First-principles data

* Zr$_{8}$N$_{2}$O(010) surface (C2/m, monoclinic), 11.5 Å thick film: DFT-LDA WF 2.69 eV
* La$_{2}$H$_{5}$ (I4$_{1}$/amd, tetragonal): MS1 density of states within about 0.4 eV of the Fermi energy 0.165 states/eV per atom
* ordered Sc$_{3}$SiTe$_{1.5}$Se$_{0.5}$ (P$\bar{1}$, triclinic), $\mathrm{Se_{Te}}$ (q = 0) center (site 1 of 2), supercell size: 36 atoms: hybrid DFT (HSE06) density of states within about 0.4 eV of the Fermi energy 0.299 states/eV per atom
* Nb$_{2}$Cu(101) surface (I4/mcm, tetragonal), 9.5 Å thick film: hybrid DFT (HSE06) WF 4.02 eV